Simulation summary

hydroxylated wurtzite ZnO(0001), with 5.6 bridging OH per nm², surface O atom (bonded to H and 2 Zn; donating an H bond to O; 0.2 Å above the adsorbate-free surface's top heavy atom) beside the adsorbed product of the step OH* + HCOOH → O2CH* + H2O, coverage 0.92 per nm²
functional: r2SCAN ΔSCF on r2SCAN+rVV10 geometries
remark: the slab has an unscreened polarization field; the product may have lower forms
final-state term of ΔE_B(O 1s) relative to the substrate peak: 1.02 eV